Simulation summary

r²SCAN run on amorphous InGaZnO4 cooled from the melt at 270 K/ps, Ga atom (bonded to 4 O; to 5 O without the defect; 2.10 Å from the defect) at an O vacancy (charge +2; the missing O was bonded to 1 In and 2 Ga; nearest metals Ga at 2.1 Å, In at 2.2 Å, Ga at 2.4 Å, Zn at 3.0 Å and Ga at 3.0 Å) (remark: not checked against measurements; a learned potential made the glass; includes a lasting rearrangement of the glass; without the cell's charged background, about 0.2 eV higher per unit of positive charge; with the core hole its sign may differ) finished: initial-state ΔBE(Ga 1s) vs. the Ga mean in the defect-free film = -0.13 eV, Ga 1s binding energy shift in the initial-state approximation, relative to the same atom without the defect = -0.09 eV
r²SCAN run on amorphous form of Ga2O3, Ga atom (neighbours O at 1.89, 1.96, 2.04 and 2.07 Å; H at 1.52 Å; nearest metal Ga at 2.86 Å; 1.52 Å from the defect) at interstitial H (charge -1; as H on metal; nearest metals Ga at 1.5 Å, Ga at 2.9 Å, Ga at 2.9 Å, Ga at 3.0 Å and Ga at 3.3 Å) (remark: not checked against measurements; a learned potential made the glass; usually not the lowest form at this charge; without the cell's charged background, about 0.2 eV higher per unit of positive charge; with the core hole its sign may differ) finished: initial-state ΔBE(Ga 1s) vs. the Ga mean in the defect-free film = -0.72 eV, Ga 1s binding energy shift in the initial-state approximation, relative to the same atom without the defect = -0.92 eV
r²SCAN run on a-In–Ga–Zn–O with cation ratio In:Ga:Zn = 2:1:1, Ga atom (bonded to 5 O; 3.80 Å from the defect) at interstitial H (charge -1; as a hydroxyl; nearest metals Ga at 2.4 Å, In at 2.7 Å, In at 2.9 Å, Zn at 2.9 Å and In at 3.1 Å) (remark: not checked against measurements; a learned potential made the glass; the structure isn't a minimum in HSE06; it may ionize in a larger cell; metals trap two of the electrons, and in HSE06 such forms are almost never as stable as charge +1; includes a lasting rearrangement of the glass; without the cell's charged background, about 0.2 eV higher per unit of positive charge; with the core hole its sign may differ) finished: initial-state ΔBE(Ga 1s) vs. the Ga mean in the defect-free film = -0.12 eV, Ga 1s binding energy shift in the initial-state approximation, relative to the same atom without the defect = -0.28 eV